With DFT (PBE), we obtain for CuO (P42/mmc) a lattice constant a of 2.949 Å and a lattice constant c of 5.150 Å.

When Nb3Sb (Pm-3n) is measured, a = 5.262 Å (A15). With DFT (r2SCAN), we obtain for A15 Nb3Sb a lattice constant a of 5.278 Å.

With DFT (PBEsol), we obtain for TiPdSi2 (P21/m) a lattice constant a of 4.861 Å, a lattice constant b of 3.513 Å, a lattice constant c of 6.890 Å and a β of the conventional cell of 93.34 °.

With DFT (r2SCAN), we obtain for chromium tantalate (I41md) a lattice constant a of 6.581 Å, a lattice constant c of 6.020 Å, a density of 7.564 g/cm³, a mean distance to the nearest neighbour of 1.950 Å and a shortest distance between two atoms of 1.922 Å.

With DFT (PBE), we obtain for Ti4Si3Ge (Fmmm) a lattice constant a of 7.331 Å, a lattice constant b of 7.631 Å and a lattice constant c of 8.566 Å.

Calculations on PdAu2Ag (P2/m) with DFT (PBEsol) yield a lattice constant a of 4.872 Å, a lattice constant b of 2.870 Å, a lattice constant c of 4.888 Å and a β of the conventional cell of 108.5 °.

With DFT (PBEsol), we obtain for ordered Cd0.5Hg0.5Se0.5Te0.5 (P3m1) a lattice constant a of 4.461 Å and a lattice constant c of 7.300 Å.

With DFT (PBEsol), we obtain for SmScIr4 (F-43m) a lattice constant a of 7.439 Å, a density of 15.56 g/cm³, a mean distance to the nearest neighbour of 2.778 Å and a mean distance from Ir to its 6 nearest neighbours of 2.630 Å.